DFT results

[r²SCAN] amorphous InGaZnO4 of low density (5.53 g/cm³), O atom (bonded to 2 In and 2 Zn; 3.85 Å from the defect) at an O vacancy (charge 0; the missing O was bonded to 3 In and 1 Ga; nearest metals In at 2.2 Å, Ga at 2.2 Å, In at 2.4 Å, In at 2.8 Å and In at 3.0 Å) (remark: such values missed their lab check; a learned potential made the glass): ¹⁷O NMR quadrupolar coupling parameter C_Q = -3.55 MHz, η (EFG) = 0.20